{"formula": "Mg3TiRh4", "sg": "P4/mmm", "xc": "PET-OMat-S (machine-learned potential)", "formation energy [eV per atom]": -0.63}
{"formula": "CsKLi2Sn2S4", "sg": "Cm", "xc": "MACE-MPA-0 (machine-learned potential)", "formation energy [eV per atom]": -0.96}
{"formula": "BaSrLa2Au8", "sg": "Immm, #71", "xc": "r2SCAN+D3(BJ)-ATM", "formation energy [eV per atom]": -0.83}
{"formula": "Cs3TlF4", "sg": "R3m", "xc": "r2SCAN+D3(BJ)-ATM", "formation energy [eV per atom]": -2.65}
{"formula": "Mg5Ti3", "sg": "I4/mmm, #139", "xc": "AM05", "remark": "doubtful: it includes the strain energy of another functional's geometry", "formation energy [eV per atom]": 0.23}
{"formula": "KNa4F5", "sg": "R-3m, #166", "xc": "DFT-LDA", "formation energy [eV per atom]": -2.89}
{"formula": "W2TaSi2C5", "sg": "P3m1, #156", "xc": "SevenNet-l3i5 (machine-learned potential)", "formation energy [eV per atom]": 0.21}
{"formula": "Zn2SnS4", "sg": "I-42m", "xc": "GGA-PBEsol", "formation energy [eV per atom]": -0.61}
{"formula": "Mg2Zr3O8", "sg": "C2/m, #12", "xc": "HSE", "formation energy [eV per atom]": -3.19}
{"formula": "CuAlGaO4", "sg": "Imma", "xc": "MACE-MPA-0 (machine-learned potential)", "formation energy [eV per atom]": -1.99}
{"formula": "Ta4Ru3", "sg": "P6/mmm", "xc": "optB86b-vdW", "formation energy [eV per atom]": -0.14}
{"formula": "In4GeSb2Se", "sg": "I-42m, #121", "xc": "r²SCAN", "formation energy [eV per atom]": -0.27}
{"formula": "Ga5N2AsSb2", "sg": "R3m, #160", "xc": "DFT-LDA", "remark": "doubtful: it includes the strain energy of another functional's geometry", "formation energy [eV per atom]": 0.03}
{"formula": "ThSF2", "sg": "Pmmn, #59", "xc": "GGA-PBEsol", "formation energy [eV per atom]": -3.36}
{"formula": "CsScS2", "sg": "P-3m1, #164", "xc": "DFT-LDA", "formation energy [eV per atom]": -2.05}
{"formula": "B7N4Sb3", "sg": "I-4m2, #119", "xc": "r²SCAN", "formation energy [eV per atom]": 0.23}
{"formula": "AlAsS4", "sg": "I-4, #82", "xc": "r²SCAN", "formation energy [eV per atom]": -0.55}
{"formula": "TiMoGe", "sg": "P4/nmm, #129", "xc": "r²SCAN", "formation energy [eV per atom]": -0.19}
{"formula": "Mg7Sn", "sg": "P-6m2, #187", "xc": "HSE", "remark": "doubtful: it includes the strain energy of another functional's geometry", "formation energy [eV per atom]": -0.04}
{"formula": "La2AsSe", "sg": "P4/mmm, #123", "xc": "DFT-LDA", "formation energy [eV per atom]": -1.84}
{"formula": "TaHfMoRh", "sg": "P4mm, #99", "xc": "optB88-vdW", "formation energy [eV per atom]": -0.47}
{"formula": "MgYAlSn2", "sg": "P3m1, #156", "xc": "PET-OMat-S (machine-learned potential)", "formation energy [eV per atom]": -0.32}
{"formula": "V2MoRu", "sg": "Fm-3m, #225", "xc": "RPA@r2SCAN", "formation energy [eV per atom]": -0.28}
{"formula": "CsNa2BN2", "sg": "I4/mmm, #139", "xc": "rev-vdW-DF2", "formation energy [eV per atom]": -0.62}
{"formula": "K4H2SeSI2", "sg": "Pm", "xc": "TM", "formation energy [eV per atom]": -1.15}
{"formula": "LaYMo2N6", "sg": "Pm", "xc": "PET-OMAD-S (machine-learned potential)", "formation energy [eV per atom]": -0.92}
{"formula": "W2VB4", "sg": "Immm, #71", "xc": "DFT-LDA", "remark": "doubtful: it includes the strain energy of another functional's geometry", "formation energy [eV per atom]": -0.56}
{"formula": "Mg5Zr3", "sg": "I4/mmm, #139", "xc": "PET-OMAD-S (machine-learned potential)", "formation energy [eV per atom]": 0.08}
{"formula": "ScYN2", "sg": "P4/nmm, #129", "xc": "rSCAN", "remark": "doubtful: it includes the strain energy of another functional's geometry", "formation energy [eV per atom]": -2.06}
{"formula": "WMoIrRh", "sg": "Pmmm, #47", "xc": "r2SCAN+SOC", "formation energy [eV per atom]": -0.24}
{"formula": "Pd2RhIn3", "sg": "P-3m1, #164", "xc": "SevenNet-0 (machine-learned potential)", "formation energy [eV per atom]": -0.49}
{"formula": "Au2Cu3AgIn2", "sg": "C222", "xc": "GGA-PBEsol", "formation energy [eV per atom]": -0.05}